Calculated properties

Lu6In5BO18 in Cm
functional: an optimally tuned hybrid (PBE-based, with a spin-orbit correction)
calculated excess of the least direct gap over the band gap, by the optimally tuned hybrid: 0.36 eV

K2SnTe5 in I4/mcm
functional: an optimally tuned hybrid (PBE-based, with a spin-orbit correction)
calculated excess of the least direct gap over the band gap, by the optimally tuned hybrid: 0.04 eV